Relaxed structures from a DFT study of the aqueous equilibrium [Ce(C2H4NO2)2(H2O)5]⁺ ⇌ [Ce(C2H4NO2)2(OH)(H2O)3] + H2O + H⁺; ligand, in any protonation state: glycinate

They can include metastable forms and fragments. Learned potentials proposed many of the starting structures.

A dissolved species (4 C, 1 Ce, 13 H, 2 N and 7 O atoms, doublet), relaxed in B3LYP-D4 in a continuum of water:
27
pbc="F F F"
Ce -0.61 0.369 0.446
N 1.322 0.985 -1.298
C 1.754 2.38 -1.16
C 1.659 2.882 0.285
O 0.922 2.212 1.086
O 2.272 3.925 0.591
H 1.072 0.789 -2.269
H 2.093 0.353 -1.071
H 2.776 2.558 -1.531
H 1.08 3.02 -1.753
N -0.384 -1.624 -1.323
C -1.375 -2.686 -1.119
C -1.806 -2.813 0.346
O -2.391 -3.857 0.703
O -1.567 -1.818 1.11
H -0.394 -1.313 -2.296
H 0.558 -1.986 -1.153
H -1.034 -3.672 -1.476
H -2.286 -2.436 -1.686
O -2.167 1.45 -0.691
O -1.34 0.772 2.927
O 1.496 -0.881 1.497
H -2.844 1.934 -1.176
H -0.769 1.364 3.442
H -1.438 -0.025 3.473
H 2.106 -0.29 1.968
H 1.297 -1.592 2.126

A dissolved species (4 C, 1 Ce, 15 H, 2 N and 8 O atoms, doublet), relaxed in B3LYP-D4 in a continuum of water:
30
pbc="F F F"
Ce -0.381 -0.401 -0.175
N 0.091 -0.517 2.451
C -0.658 0.508 3.183
C -0.868 1.776 2.35
O -0.689 1.677 1.088
O -1.229 2.819 2.933
H 1.097 -0.354 2.539
H -0.084 -1.441 2.847
H -0.195 0.786 4.144
H -1.664 0.119 3.412
N 0.656 1.466 -1.812
C 2.006 1.849 -1.386
C 2.778 0.68 -0.763
O 4.016 0.785 -0.645
O 2.096 -0.326 -0.367
H 0.062 2.292 -1.892
H 0.684 1.042 -2.741
H 2.614 2.283 -2.196
H 1.925 2.616 -0.599
O -2.484 -1.325 0.158
O -2.526 0.68 -1.539
O 0.409 -2.855 0.338
O -0.181 -1.507 -2.579
H 0.719 -1.803 -2.793
H 1.143 -3.166 -0.216
H -2.514 0.431 -2.476
H -2.895 -2.191 0.271
H -2.903 -0.105 -1.063
H -0.286 -3.524 0.235
H -0.737 -2.292 -2.705

A dissolved species (4 C, 1 Ce, 11 H, 2 N and 6 O atoms, doublet), relaxed in B3LYP-D4 in a continuum of water:
24
pbc="F F F"
Ce 0.151 1.028 -0.671
N -1.083 -1.337 -1.02
C -2.512 -1.199 -0.717
C -3.057 0.177 -1.116
O -4.289 0.325 -1.215
O -2.198 1.111 -1.294
H -0.684 -2.118 -0.495
H -0.955 -1.566 -2.009
H -3.137 -1.978 -1.182
H -2.652 -1.28 0.374
N 1.09 -0.488 1.334
C 1.631 0.344 2.413
C 0.899 1.685 2.534
O 0.204 2.06 1.525
O 1.04 2.349 3.578
H 0.265 -0.998 1.661
H 1.769 -1.198 1.054
H 1.625 -0.154 3.396
H 2.682 0.586 2.181
O 1.763 -0.583 -1.907
O 1.291 2.502 -1.929
H 2.647 -0.225 -2.087
H 1.914 -1.476 -1.56
H 1.595 2.433 -2.845

A dissolved species (4 C, 1 Ce, 13 H, 2 N and 7 O atoms, doublet), relaxed in B3LYP-D4 in a continuum of water:
27
pbc="F F F"
Ce 0.251 0.586 -0.598
N 0.972 -0.562 3.093
C 1.318 0.831 3.457
C 1.924 1.626 2.297
O 2.352 2.764 2.565
O 1.942 1.079 1.148
H 1.798 -1.076 2.765
H 0.612 -1.064 3.913
H 0.399 1.338 3.786
H 2.023 0.824 4.299
N -1.641 -0.632 -2.048
C -1.56 -0.261 -3.465
C -0.122 0.022 -3.913
O 0.734 0.271 -2.997
O 0.128 0.029 -5.136
H -1.453 -1.63 -1.931
H -2.584 -0.475 -1.691
H -2.001 -1.013 -4.139
H -2.119 0.676 -3.618
O 1 -2.088 -0.379
O -0.759 -0.7 1.117
O -1.01 2.396 -0.621
H -1.697 -0.765 1.342
H 0.254 -2.034 0.261
H -1.648 3.114 -0.705
H 0.675 -2.639 -1.108
H 0.213 -0.616 2.306

A dissolved species (4 C, 1 Ce, 15 H, 2 N and 8 O atoms, doublet), relaxed in B3LYP-D4 in a continuum of water:
30
pbc="F F F"
Ce 0.265 -1.268 0.428
N 1.521 0.945 1.244
C 0.865 1.564 2.399
C 0.16 0.537 3.29
O -0.066 -0.615 2.784
O -0.184 0.885 4.439
H 1.628 1.622 0.487
H 2.466 0.641 1.492
H 0.079 2.247 2.038
H 1.55 2.163 3.021
N -0.463 1.002 -2.837
C -0.897 2.119 -1.996
C -1.4 1.707 -0.609
O -1.316 0.482 -0.269
O -1.87 2.611 0.115
H -0.156 1.36 -3.744
H 0.752 0.162 -2.146
H -0.043 2.797 -1.835
H -1.695 2.724 -2.462
O 1.477 -0.344 -1.616
O -1.578 -2.897 1.365
O -0.81 -2.558 -1.63
O 2.009 -2.599 0.788
H -1.248 0.375 -3.028
H 1.837 -1.012 -2.218
H -1.451 -3.842 1.187
H -1.663 -2.83 2.329
H -1.716 -2.868 -1.471
H -0.873 -1.999 -2.42
H 2.82 -3.112 0.874

A dissolved species (4 C, 1 Ce, 19 H, 2 N and 10 O atoms, doublet), relaxed in B3LYP-D4 in a continuum of water:
36
pbc="F F F"
Ce -0.398 -1.034 -0.267
N 1.044 1.463 3
C 2.242 0.649 2.796
C 1.943 -0.719 2.187
O 2.924 -1.436 1.853
O 0.731 -1.058 2.02
H -0.008 1.429 1.603
H 1.315 2.404 3.289
H 2.825 0.476 3.72
H 2.915 1.17 2.096
N -1.74 0.751 -1.849
C -1.17 1.517 -2.964
C -0.268 2.687 -2.55
O -0.072 3.577 -3.409
O 0.26 2.68 -1.39
H -2.421 0.092 -2.232
H -2.281 1.376 -1.247
H -1.947 1.924 -3.632
H -0.547 0.842 -3.575
O -0.656 1.318 0.838
O -2.845 -0.862 0.666
O -1.003 -3.318 0.904
O -0.831 -2.202 -2.153
O 1.618 0.394 -0.996
O 1.81 -2.517 -0.404
H 0.481 1.081 3.763
H -0.368 1.926 0.119
H -3.269 0.01 0.642
H -3.503 -1.478 0.308
H -1.933 -3.593 0.865
H -0.789 -3.287 1.85
H -1.27 -1.932 -2.97
H 1.218 1.281 -1.19
H 2.088 0.127 -1.8
H 1.606 -3.46 -0.319
H 2.299 -2.277 0.426

A dissolved species (4 C, 1 Ce, 17 H, 2 N and 9 O atoms, doublet), relaxed in B3LYP-D4 in a continuum of water:
33
pbc="F F F"
Ce 0.457 -0.006 -0.007
N 0.765 -1.714 2.05
C 1.828 -2.689 1.792
C 2.943 -2.125 0.905
O 4.04 -2.721 0.88
O 2.668 -1.091 0.208
H 1.007 -1.13 2.853
H -0.104 -2.191 2.294
H 1.402 -3.542 1.239
H 2.279 -3.097 2.712
N -0.934 0.95 -2.186
C -2.345 0.64 -2.434
C -3.33 1.181 -1.392
O -4.546 1 -1.63
O -2.884 1.759 -0.347
H -0.784 1.959 -2.265
H -0.378 0.536 -2.938
H -2.692 1.002 -3.418
H -2.471 -0.455 -2.444
O 2.086 1.129 -1.738
O 1.86 1.357 1.851
O -0.199 -1.907 -1.046
O -1.755 -0.043 1.389
O -0.396 2.501 0.269
H 1.959 2.081 -1.879
H -0.998 -2.001 -1.582
H 1.372 1.921 2.47
H -0.426 2.815 1.184
H -2.324 0.567 0.862
H -1.344 2.344 0.007
H -2.223 -0.891 1.406
H 3.014 1.033 -1.472
H 2.453 0.827 2.406

A dissolved species (4 C, 1 Ce, 15 H, 2 N and 8 O atoms, doublet), relaxed in B3LYP-D4 in a continuum of water:
30
pbc="F F F"
Ce 0.536 0.104 -0.414
N 0.979 3.218 2.485
C 0.821 2.145 3.47
C 1.086 0.762 2.881
O 1.661 0.692 1.749
O 0.713 -0.242 3.541
H 1.963 3.324 2.228
H 0.692 4.107 2.897
H -0.211 2.153 3.849
H 1.483 2.256 4.35
N -1.444 -1.638 -3.329
C -1.157 -2.98 -2.778
C 0.144 -3.028 -1.972
O 0.769 -1.935 -1.794
O 0.497 -4.143 -1.544
H -1.557 -0.885 -2.528
H -0.693 -1.325 -3.954
H -1.988 -3.267 -2.118
H -1.103 -3.712 -3.596
O -1.61 0.06 -1.356
O 2.063 1.006 -1.817
O -0.288 2.46 0.227
O 0.118 -1.848 1.383
H -0.782 -2.203 1.442
H -1.243 2.585 0.336
H -2.196 0.819 -1.486
H 2.607 1.778 -1.607
H 0.149 2.805 1.083
H -2.309 -1.654 -3.881
H 0.298 -1.413 2.254

A dissolved species with 12 outer waters (4 C, 1 Ce, 39 H, 2 N and 20 O atoms, doublet), relaxed in B3LYP-D4 in a continuum of water:
66
pbc="F F F"
Ce -0.472 0.237 -0.283
N 0.272 0.978 2.161
C -0.2 2.321 2.503
C -0.277 3.23 1.276
O -0.278 2.67 0.134
O -0.368 4.468 1.449
H 1.296 0.947 2.19
H -0.046 0.304 2.857
H 0.413 2.814 3.275
H -1.225 2.255 2.901
N 0.436 1.326 -2.601
C 1.769 1.906 -2.436
C 2.618 1.108 -1.452
O 3.843 1.378 -1.363
O 2.043 0.213 -0.757
H -0.207 2.021 -2.982
H 0.463 0.559 -3.276
H 2.33 2.002 -3.381
H 1.674 2.921 -2.019
O -2.312 -0.606 0.94
O -2.482 1.207 -1.613
O 0.566 -2.01 0.739
O -0.787 -1.706 -2.092
H 0.08 -2.158 -2.12
H 1.111 -2.363 0.002
H -2.583 0.709 -2.454
H -2.13 -0.937 1.835
H -3.304 0.997 -1.106
H -0.083 -2.722 0.952
H -1.414 -2.284 -1.585
O -2.733 -2.773 -0.53
H -2.632 -1.948 0.043
H -3.533 -2.607 -1.073
O -2.682 -0.609 -3.702
H -2.563 -0.539 -4.661
H -1.887 -1.076 -3.351
O -1.295 -3.925 1.441
H -1.943 -3.778 0.713
H -1.069 -4.866 1.428
O 3.325 0.488 2.869
H 2.83 -0.346 3.014
H 3.926 0.312 2.111
O -4.589 0.254 -0.103
H -3.814 -0.11 0.416
H -4.792 -0.443 -0.76
O 1.893 -2.398 -1.647
H 2.686 -2.896 -1.897
H 2.184 -1.477 -1.468
O 1.631 -1.743 3.228
H 1.358 -1.877 2.285
H 2.062 -2.57 3.489
O 5.044 3.421 -2.742
H 4.595 2.672 -2.279
H 5.633 2.995 -3.383
O 5.089 0.143 0.722
H 5.193 -0.792 0.488
H 4.64 0.553 -0.062
O -1.27 -2.057 3.578
H -1.357 -2.773 2.917
H -0.306 -1.893 3.608
O -0.455 5.643 3.905
H -1.18 5.223 4.39
H -0.431 5.171 3.033
O -4.727 -1.711 -2.182
H -5.466 -2.102 -2.672
H -4.108 -1.351 -2.859

A dissolved species with 12 outer waters (4 C, 1 Ce, 39 H, 2 N and 20 O atoms, doublet), relaxed in B3LYP-D4 in a continuum of water:
66
pbc="F F F"
Ce 0.285 -0.523 0.261
N 0.826 -0.36 2.888
C 0.108 0.753 3.516
C -0.1 1.915 2.545
O 0.087 1.686 1.31
O -0.474 3.022 3.004
H 1.837 -0.2 2.952
H 0.637 -1.23 3.388
H 0.602 1.135 4.425
H -0.897 0.415 3.815
N 1.418 1.228 -1.484
C 2.606 1.845 -0.894
C 3.319 0.901 0.07
O 4.347 1.314 0.665
O 2.821 -0.254 0.251
H 0.763 1.95 -1.79
H 1.667 0.685 -2.312
H 3.341 2.194 -1.639
H 2.305 2.729 -0.311
O -1.694 -1.575 1.02
O -1.619 0.66 -1.043
O 1.252 -2.915 0.755
O 0.241 -1.763 -2.062
H 1.079 -2.265 -2.061
H 1.914 -3.018 0.04
H -1.766 0.451 -1.997
H -1.663 -2.228 1.742
H -2.478 0.451 -0.603
H 0.612 -3.652 0.628
H -0.493 -2.401 -1.884
O 3.907 0.478 3.307
H 4.33 -0.38 3.455
H 4.154 0.72 2.386
O -2.323 0.343 -3.657
H -1.681 0.073 -4.33
H -2.47 1.316 -3.788
O -4.035 -1.515 -2.332
H -3.504 -0.884 -2.861
H -4.117 -1.082 -1.455
O -1.18 4.745 0.994
H -0.928 4.124 1.728
H -2.034 5.117 1.261
O -2.636 3.061 -3.73
H -3.559 3.335 -3.619
H -2.19 3.304 -2.88
O -1.99 -3.088 -1.173
H -2.742 -2.705 -1.678
H -1.935 -2.52 -0.345
O -0.686 -4.882 0.418
H -0.501 -5.79 0.136
H -1.251 -4.48 -0.28
O -1.192 3.361 -1.426
H -1.339 2.424 -1.165
H -1.232 3.874 -0.585
O 2.917 -2.471 -1.432
H 3.093 -1.626 -0.963
H 3.781 -2.82 -1.696
O 5.32 3.849 0.292
H 4.966 2.931 0.395
H 6.141 3.739 -0.21
O -1.382 -3.817 2.897
H -1.187 -4.328 2.081
H -2.201 -4.201 3.243
O -3.817 -0.367 0.224
H -3.066 -0.883 0.68
H -4.313 0.093 0.915

A dissolved species with 12 outer waters (4 C, 1 Ce, 39 H, 2 N and 20 O atoms, doublet), relaxed in B3LYP-D4 in a continuum of water:
66
pbc="F F F"
Ce -0.273 -0.506 0.271
N 0.789 1.851 0.96
C 0.113 2.499 2.086
C -0.515 1.485 3.037
O -0.761 0.324 2.559
O -0.785 1.836 4.205
H 0.855 2.496 0.173
H 1.751 1.62 1.215
H -0.716 3.113 1.702
H 0.772 3.168 2.663
N -1.008 1.054 -3.268
C -1.474 2.326 -2.718
C -1.804 2.261 -1.229
O -1.835 1.124 -0.663
O -2.053 3.343 -0.644
H -0.811 1.163 -4.265
H 0.307 0.56 -2.432
H -0.693 3.091 -2.853
H -2.381 2.711 -3.22
O 1.071 0.261 -1.808
O -1.726 -2.419 1.283
O -0.801 -2.208 -1.704
O 1.768 -1.345 0.959
H -1.736 0.339 -3.185
H 1.439 -0.556 -2.216
H -1.389 -3.272 0.922
H -1.558 -2.433 2.259
H -1.624 -1.919 -2.174
H -0.06 -2.208 -2.346
H 2.54 -0.745 0.939
O -0.954 -2.022 3.88
H -0.026 -2.341 3.753
H -0.922 -1.103 3.511
O -3.997 -1.443 0.007
H -4.745 -2.035 0.174
H -3.245 -1.832 0.512
O -0.328 5.391 -1.107
H -0.998 4.669 -0.995
H -0.449 5.704 -2.016
O 3.057 2.02 -1.413
H 2.315 1.392 -1.634
H 3.634 2.028 -2.19
O -1.235 -0.16 6.094
H -1.109 0.563 5.434
H -1.153 -0.966 5.548
O 3.868 0.654 0.853
H 3.706 1.148 0.015
H 4.802 0.4 0.826
O 2.196 -3.553 -0.463
H 1.351 -4.032 -0.345
H 2.08 -2.724 0.093
O 1.747 -2.231 -2.771
H 2.258 -2.539 -3.533
H 2.014 -2.794 -1.993
O -0.544 -4.421 -0.183
H -0.725 -3.75 -0.888
H -0.966 -5.243 -0.477
O 2.327 4.631 -0.626
H 1.384 4.814 -0.834
H 2.505 3.719 -0.94
O 1.651 -2.673 3.248
H 1.816 -3.6 3.021
H 1.721 -2.173 2.375
O -3.173 -1.283 -2.605
H -3.702 -1.887 -3.147
H -3.559 -1.341 -1.694

A dissolved species with 12 outer waters (4 C, 1 Ce, 39 H, 2 N and 20 O atoms, doublet), relaxed in B3LYP-D4 in a continuum of water:
66
pbc="F F F"
Ce 0.524 -0.107 -0.248
N 2.218 1.524 1.051
C 1.701 1.945 2.355
C 0.77 0.899 2.963
O 0.465 -0.1 2.232
O 0.332 1.089 4.12
H 2.493 2.336 0.496
H 3.061 0.958 1.164
H 1.106 2.861 2.228
H 2.492 2.175 3.089
N 0.851 3.031 -2.681
C 0.592 3.942 -1.566
C -0.22 3.327 -0.431
O -0.536 2.103 -0.481
O -0.539 4.09 0.521
H 1.365 3.532 -3.408
H 1.737 1.641 -2.277
H 1.553 4.262 -1.13
H 0.067 4.866 -1.871
O 2.209 0.819 -1.911
O -1.915 -0.761 0.324
O -0.603 -0.433 -2.561
O 1.913 -1.976 0.054
H -0.031 2.738 -3.11
H 2.375 0.201 -2.656
H -1.919 -1.738 0.504
H -2.309 -0.307 1.121
H -1.586 -0.443 -2.504
H -0.338 -1.269 -3.012
H 2.11 -2.224 0.969
O -1.656 -3.415 0.683
H -0.985 -3.652 -0.007
H -2.417 -4.03 0.572
O -3.866 -5.074 0.461
H -3.683 -5.989 0.726
H -4.202 -5.148 -0.447
O -0.462 -2.564 3.068
H -0.91 -2.931 2.274
H -0.095 -1.702 2.763
O -3.295 -0.319 -1.968
H -3.831 -1.095 -2.19
H -2.931 -0.504 -1.066
O 0.46 -2.711 -3.65
H 1.345 -2.281 -3.772
H 0.21 -3.069 -4.515
O -3.012 0.539 2.402
H -2.669 0.104 3.218
H -2.614 1.442 2.431
O -1.797 -0.62 4.636
H -1.487 -1.442 4.197
H -1.024 -0.011 4.531
O 0.386 -3.873 -1.063
H 0.985 -3.199 -0.629
H 0.326 -3.569 -1.992
O 2.788 -1.318 -3.637
H 3.319 -1.753 -2.911
H 3.38 -1.253 -4.401
O -1.812 3.024 2.684
H -1.329 3.376 1.892
H -1.117 2.755 3.306
O 3.987 -2.38 -1.492
H 4.119 -3.337 -1.55
H 3.208 -2.254 -0.857
O 0.458 6.629 0.718
H 0.092 5.713 0.643
H 0.189 6.93 1.598

A dissolved species with 12 outer waters (4 C, 1 Ce, 41 H, 2 N and 21 O atoms, doublet), relaxed in B3LYP-D4 in a continuum of water:
69
pbc="F F F"
Ce -0.462 0.556 -0.441
N -0.202 0.183 2.193
C 0.193 1.427 2.856
C -0.422 2.648 2.176
O -1.008 2.444 1.059
O -0.302 3.769 2.713
H 0.459 -0.561 2.421
H -1.119 -0.119 2.537
H 1.286 1.546 2.79
H -0.068 1.456 3.928
N 0.972 2.675 -1.304
C 2.121 2.957 -0.447
C 2.735 1.688 0.139
O 3.88 1.771 0.639
O 2.027 0.627 0.117
H 0.363 3.492 -1.361
H 1.277 2.476 -2.259
H 2.915 3.532 -0.951
H 1.789 3.559 0.413
O -2.67 -0.293 -0.714
O -1.676 1.925 -2.404
O -0.38 -2.013 -0.001
O 0.436 -0.527 -2.69
H 0.997 -1.323 -2.543
H 0.494 -2.418 0.222
H -1.08 1.913 -3.194
H -2.779 -1.147 -0.268
H -2.468 1.429 -2.663
H -0.695 -2.552 -0.762
H -0.44 -0.874 -3.002
O -2.132 -1.36 -3.169
H -1.893 -2.278 -2.929
H -2.41 -0.949 -2.303
O 0.287 1.693 -4.303
H 0.528 0.84 -3.875
H 0.059 1.467 -5.217
O 5.294 -0.102 1.994
H 5.922 -0.512 1.381
H 4.804 0.571 1.451
O 1.949 -3.351 0.545
H 2.348 -2.645 1.12
H 1.441 -3.939 1.152
O -2.169 4.154 -0.715
H -2.046 3.557 -1.48
H -1.826 3.601 0.027
O 0.284 -4.725 2.302
H -0.539 -4.188 2.263
H 0.012 -5.618 2.04
O -4.07 1.016 1.117
H -5.009 0.899 0.915
H -3.577 0.568 0.362
O -0.257 5.777 0.737
H -0.286 5.106 1.457
H -0.843 5.395 0.056
O -3.107 -0.642 3.163
H -2.792 -1.466 2.735
H -3.486 -0.092 2.44
O 2.748 -1.237 1.978
H 3.699 -1.035 2.112
H 2.476 -0.562 1.306
O 1.781 -2.927 -2.189
H 2.553 -3.246 -2.68
H 1.957 -3.122 -1.238
O -0.879 -3.661 -2.2
H 0.09 -3.588 -2.364
H -1.055 -4.6 -2.038
O -1.944 -2.976 2.007
H -2.646 -3.496 1.586
H -1.438 -2.575 1.254

A dissolved species with 12 outer waters (4 C, 1 Ce, 41 H, 2 N and 21 O atoms, doublet), relaxed in B3LYP-D4 in a continuum of water:
69
pbc="F F F"
Ce 0.307 0.475 0.234
N 1.697 0.117 2.493
C 1.075 0.8 3.629
C 0.349 2.077 3.21
O 0.189 2.272 1.957
O -0.073 2.841 4.105
H 2.624 0.505 2.307
H 1.836 -0.872 2.703
H 1.784 1.048 4.436
H 0.31 0.14 4.068
N 0.469 2.664 -1.354
C 1.84 3.079 -1.655
C 2.814 1.906 -1.562
O 3.87 1.933 -2.243
O 2.511 0.961 -0.767
H -0.073 3.437 -0.968
H -0.008 2.371 -2.208
H 1.945 3.561 -2.64
H 2.17 3.81 -0.898
O -1.231 -0.841 1.43
O -2.118 1.367 -0.501
O 1.582 -1.87 0.236
O -0.228 -0.806 -1.994
H 0.562 -1.073 -2.525
H 2.573 -1.836 0.127
H -2.204 1.296 -1.479
H -1.104 -1.315 2.268
H -2.814 0.798 -0.114
H 1.263 -2.376 -0.527
H -0.668 -1.621 -1.636
O -1.586 -2.674 -0.585
H -2.49 -2.451 -0.896
H -1.459 -2.086 0.208
O -3.754 -3.064 2.248
H -3.837 -2.182 1.821
H -3.614 -3.676 1.51
O 0.999 -3.48 2.427
H 1.081 -4.391 2.11
H 1.195 -2.917 1.641
O -1.765 3.832 0.803
H -2.089 3.077 0.267
H -0.994 3.424 1.263
O -4.141 -1.688 -1.307
H -4.118 -1.152 -0.481
H -4.004 -1.047 -2.021
O -2.549 4.02 3.526
H -2.501 4.011 2.547
H -1.673 3.649 3.782
O 4.247 -1.771 -0.07
H 4.657 -2.649 -0.062
H 4.403 -1.418 -0.981
O 4.449 -0.67 -2.574
H 5.216 -0.808 -3.149
H 4.364 0.317 -2.448
O 1.945 -1.172 -3.581
H 2.869 -1.055 -3.246
H 1.982 -1.911 -4.207
O -3.699 -0.448 1.095
H -2.691 -0.566 1.315
H -4.077 0.163 1.745
O 0.817 1.238 -4.614
H 1.22 0.412 -4.274
H -0.084 1.239 -4.238
O -1.781 0.98 -3.227
H -1.277 0.204 -2.867
H -2.473 0.608 -3.795
O -1.333 -2.718 3.734
H -2.133 -2.938 3.21
H -0.569 -3.092 3.24
